r²SCAN run on Ga2 Ir3 Ta1 (P4/mmm), pressure: 5 GPa finished: density of states within about 0.2 eV of the Fermi level = 0.252 states/eV per atom, shear modulus (Hill average) = 128.1 GPa, Young's modulus (Hill average) = 335.2 GPa, elastic constant C11 = 490.5 GPa, elastic constant C12 = 168.4 GPa, elastic constant C13 = 219.8 GPa
DFT-LDA run on Ir2Te (P63/mmc), on the lattice of Pt2Te finished: density of states within about 0.2 eV of the Fermi level = 1.359 states/eV per atom